First-principles data

r2SCAN+rVV10 predicts that C6H4CuN4O2 (#19) has an energy above hull of 315 meV/atom, a cohesive energy of 5.07 eV/atom and a density of 2.09 g/cm³.

DFT-r2SCAN gives Mo2O9SbTb (#15) (remark: 4f levels left out) an energy above hull of 0.0 meV/atom, a density of 5.02 g/cm³ and a formation energy with spin-orbit coupling of -2.390 eV/atom.